First-principles data

[ωB97M-V//ωB97X-D3(BJ)] gas-phase dissociation MoCl2(OEt)⁺ → MoCl2⁺ + OEt (remark: not checked against measurements; a structure keeps a stray imaginary mode): dissociation energy at 0 K = 4.54 eV
[ωB97M-V//ωB97X-D3(BJ)] gas-phase dissociation Ta(CH2Ph)Cl4⁻ → Ta(CH2Ph)Cl3 + Cl⁻ (remark: not checked against measurements): dissociation energy at 0 K = 2.48 eV